DFT results

With r2SCAN+rVV10 with HSE06 band edges, we obtain for an YB12(110) (Fm-3m) contact on La2Zr2O7(110) (Fd-3m) (remark: this method failed a lab check: a barrier's change between two metals on one substrate) an n-SBH of 2.20 eV and a p-SBH of 3.34 eV.
Calculations on the (100) surface of InAlN2 (Pna21) with r²SCAN yield a surface energy per unit area of 1.85 J/m2.
With r2SCAN+rVV10 with HSE06 band edges, we obtain for a PtTeSe/PtS2 van der Waals heterostructure a CBM of the top layer relative to the bottom layer of -0.243 eV.
With r2SCAN+rVV10, we obtain for Te(10-10) (P3121) deposited on TlSbTe2(10-14) (R-3m) an interfacial work of separation of 0.373 J/m2, a shortest distance across the interface of 3.36 Å and a potential step due to the interface dipole of 0.139 eV.
Calculations on GaAs(110) (F-43m) deposited on SrTiO3(110) (Pm-3m) with r2SCAN+rVV10 yield an interfacial work of separation of 1.17 J/m2, a shortest distance across the interface of 1.96 Å and a potential step due to the interface dipole of 1.12 eV.
With HSE06 + SOC, we obtain for GaAs0.25Sb0.75/AlAs on In0.9375Al0.0625P(001) a CBM of the second layer relative to the first layer of -0.0952 eV, a VBM of the first layer relative to the second layer of 1.12 eV, a theoretical bandgap of the first layer of 0.651 eV and a theoretical bandgap of the second layer of 1.68 eV.
With r2SCAN+rVV10 with HSE06 band edges, we obtain for the MgAl2O4(111) (Fd-3m)/LiCoO2(0001) (R-3m) interface, coincidence cell 3 a VBM of the film relative to the substrate of -0.0243 eV and a CBM of the film relative to the substrate of 2.99 eV.
With r2SCAN+rVV10, we obtain for SrTiO3(110) (Pm-3m) deposited on SrCN2(01-12) (R-3m), coincidence cell 2 an interfacial work of separation of 0.807 J/m2, a shortest distance across the interface of 2.25 Å and a potential step due to the interface dipole of 1.16 eV.
With r2SCAN+rVV10 with HSE06 band edges, we obtain for a ScS(100) (Fm-3m) contact on Si(100) (Fd-3m) (remark: this method failed a lab check: a barrier's change between two metals on one substrate) an n-SBH of 0.467 eV and a p-SBH of 0.649 eV.
Calculations on NaTmS2(10-14) (R-3m) deposited on WSe2(0001) (P63/mmc) with r2SCAN+rVV10 yield an interfacial work of separation of 0.323 J/m2, a shortest distance across the interface of 3.53 Å and a potential step due to the interface dipole of 0.0264 eV.
Calculations on the interface between V3Ge and SiGe(110) with r2SCAN with HSE06 band edges yield an n-SBH of 0.596 eV and a p-SBH of 0.438 eV.
With r2SCAN+rVV10, we obtain for Cr3C2(101) (Pnma) deposited on GeO2(110) (P42/mnm) a shortest distance across the interface of 1.94 Å and a potential step due to the interface dipole of -0.948 eV.